VMn2Si6 (vanadium manganese silicide) (C222, No. 21) was studied in DFT-r2SCAN, where its net magnetization equals 0.00 μ_B/atom.
Within DFT-r2SCAN, BaPtAuSn2 (P4/nmm) is found to have a volume-normalised absorption cross-section of a small spherical particle in water over 400–700 nm of 27 μm²/μm³ and a volume-normalised absorption cross-section of a small spherical particle in water over 700–1350 nm of 5.9 μm²/μm³.
NbIrB3 (niobium iridium boride) (Cmcm, No. 63) was studied in DFT-r2SCAN, where its EFG tensor eigenvalue Vzz for Nb equals 4.24 ×10²¹ V/m², its EFG asymmetry (Nb) equals 0.01, its magnitude of the Nb quadrupole coupling constant equals 32.8 MHz and its highest pure quadrupole resonance frequency of niobium equals 5.47 MHz.
Within DFT-r2SCAN, the Rh-Pt-Sn compound RhPt12Sn3 (P4/mmm, No. 123) is found to have an occupation n_4d per Rh atom of 8.1, a band center ε_4d − EF of occupied Rh states of -2.78 eV, an occupation n_5d per Pt atom of 9.0, a band center ε_5d − EF of occupied Pt states of -3.45 eV, an occupation n_5s per Sn atom of 1.4 and a band center ε_5s − EF of occupied Sn states of -8.35 eV.
the Ca-In-Bi compound CaInBi (Pnma, No. 62) was studied in r2SCAN+rVV10, where its EFG tensor eigenvalue Vzz for Ca equals 0.73 ×10²¹ V/m², its EFG asymmetry (Ca) equals 0.83, its magnitude of the Ca quadrupole coupling constant equals 0.722 MHz, its highest pure quadrupole resonance frequency of calcium equals 0.143 MHz, its EFG tensor eigenvalue Vzz for In equals 10.9 ×10²¹ V/m² and its EFG asymmetry (In) equals 0.59.
NaDyTe2 (R-3m) was studied in r2SCAN+rVV10 shifted to the HSE06 gap (remark: 4f levels left out), where its computed optical absorption onset relative to Eg equals 1.21 eV, its direct optical absorption onset E_onset at 10 μm⁻¹ equals 3.04 eV, its direct absorption coefficient at 589 nm equals 0.00 per μm and its limiting efficiency of a 0.5-micrometre-thick solar cell based on the direct absorption spectrum equals 2.5 %.
the Zr-Ru-Al compound Zr2Ru3Al (P4/mmm, No. 123) was studied in DFT-r2SCAN (remark: metallic, and in good metals electrons carry most of the heat), where its Pugh's ductility index (B/G) equals 2.17, its longitudinal wave speed cL equals 6.04 km s⁻¹, its transverse wave speed cT equals 3.23 km s⁻¹, its mean sound velocity vm equals 3.61 km s⁻¹, its Debye temperature equals 426 K and its minimum lattice thermal conductivity κ_min equals 1.1 W/(m K).
the Co-Ru compound CoRu3 (P-6m2, No. 187) was studied in DFT-r2SCAN, where its intensity reflection coefficient at 450 nm equals 71 %, its intensity reflection coefficient at 550 nm equals 73 %, its intensity reflection coefficient at 633 nm equals 72 % and its intensity reflection coefficient at 650 nm equals 72 %.
C5H12N2S (C2/c, No. 15) was studied in r2SCAN+rVV10, where its EFG tensor eigenvalue Vzz for N equals -9.89 ×10²¹ V/m², its EFG asymmetry (N) equals 0.07, its magnitude of the N quadrupole coupling constant equals 4.89 MHz, its highest pure quadrupole resonance frequency of nitrogen equals 3.75 MHz, its EFG tensor eigenvalue Vzz for S equals 20.1 ×10²¹ V/m² and its EFG asymmetry (S) equals 0.82.
the W-Ni-Pt compound WNi2Pt6 (C2/m, No. 12) was studied in DFT-r2SCAN, where its computed SOC-corrected band gap equals 0.00 eV.
The 193Ir Mössbauer effect in Ti2Mn2IrPtAl2 (P-4m2, No. 115) was studied in DFT-r2SCAN, where its δIS (Ir, rel. to Ir metal) equals 1.16 mm/s.
Within DFT-r2SCAN, MgAuO2 (Cmmm) is found to have a fraction of incident sunlight absorbed by an opaque specimen of 79 %, a T_lum (film thickness 10 nm) of 75 %, a spectral width of the hyperbolic regime of 0.00 eV and an avg. Im ε_inter for λ from 800 to 2500 nm of 3.1.